Calculated properties

| Compound | Space group | System | Theory | Result |
|---|---|---|---|---|
| CdIn2PbCl6 | R3 | - | PET-MAD-S 1.6 (machine-learned potential) | E_f -1.2 eV per atom |
| K2YBiS4 | P2/m | +2.25% uniaxial strain along [100] | evGW0@PBEsol | theoretical bandgap energy 3.2 eV |